* TlSbO₃ (Fd3̄m, cubic): HSE06 hybrid DFT theoretical band gap 0.67 eV